Simulation summary

Within r²SCAN, Al3 Fe4 Ti2 in P-3m1, trigonal is found to have a heat of formation of -0.3 eV per atom.
Within r²SCAN, Au1 Ir1 Se2 in R-3m, rhombohedral is found to have a heat of formation of -0.3 eV per atom.
Within r²SCAN, Cd1 O4 Pd3 in Pm-3n, cubic is found to have a heat of formation of -0.8 eV per atom.
Within r²SCAN, CuZnGaSe3 in Cm is found to have a heat of formation of -0.7 eV per atom.